{"formula": "BaSrPtCl", "sg": "P2_1/m", "xc": "HSE06", "E_form [eV atom⁻¹]": -1.5}
{"formula": "TaTiSi", "sg": "I4/mmm", "xc": "r²SCAN+rVV10", "remark": "doubtful: it includes the strain energy of another functional's geometry", "E_form [eV atom⁻¹]": -0.6}
{"formula": "KH2I", "sg": "Pmmn", "xc": "SevenNet-l3i5+D3(BJ) (machine-learned potential)", "remark": "doubtful: it relaxed to a cell whose proportions differ from the given one's by over 8%", "E_form [eV atom⁻¹]": -0.8}
{"formula": "ZrNiCuSi2", "sg": "I-4m2", "xc": "r²SCAN+rVV10", "remark": "doubtful: it includes the strain energy of another functional's geometry", "E_form [eV atom⁻¹]": -0.7}
{"formula": "Hg2SeS", "sg": "Cmmm", "xc": "r²SCAN+D3(BJ)-ATM", "E_form [eV atom⁻¹]": -0.2}
{"formula": "Mg4IrRhGe2", "sg": "P-6m2", "xc": "HSE06", "E_form [eV atom⁻¹]": -0.6}
{"formula": "Ti4AuAsN2", "sg": "P-6m2", "xc": "r²SCAN+rVV10", "remark": "doubtful: it includes the strain energy of another functional's geometry", "E_form [eV atom⁻¹]": -1.4}
{"formula": "AgSn", "sg": "Amm2", "xc": "r²SCAN+SOC", "remark": "doubtful: it includes the strain energy of another functional's geometry", "E_form [eV atom⁻¹]": 0.2}
{"formula": "D022 MoNi3", "xc": "RPA@PBEsol", "remark": "doubtful: it includes the strain energy of another functional's geometry", "E_form [eV atom⁻¹]": 0.0}
{"formula": "HfAg5", "sg": "P-62m", "xc": "PBEsol", "E_form [eV atom⁻¹]": 0.0}
{"formula": "InGaO3", "sg": "Cmc2_1", "xc": "RPA@r²SCAN", "E_form [eV atom⁻¹]": -1.9}
{"formula": "Na3NbSe4", "sg": "I-43m", "xc": "LDA", "remark": "doubtful: it includes the strain energy of another functional's geometry", "E_form [eV atom⁻¹]": -0.9}
{"formula": "BS (boron monosulfide)", "sg": "R3m", "xc": "mBEEF", "remark": "doubtful: it includes the strain energy of another functional's geometry", "E_form [eV atom⁻¹]": -0.5}
{"formula": "Sr4SbTe2Cl", "sg": "I4/mmm", "xc": "TM", "E_form [eV atom⁻¹]": -1.7}
{"formula": "Ga2SbSe", "sg": "P4/mmm", "xc": "LDA", "E_form [eV atom⁻¹]": -0.2}
{"formula": "BaRh2Cd", "sg": "R-3m", "xc": "PBEsol", "E_form [eV atom⁻¹]": -0.1}